First-principles data

Crystal  Symmetry  System  Method  Remark  Result
As₇GaIn₆  Cm  Se at the As position (site 3 of 7), 1 out of 21  TM  doubtful: it includes the strain energy of another functional's geometry  substitutional energy -0.2 eV
CoMn  P3̄m1  -  r2SCAN  -  formation energy per atom 0.4 eV per atom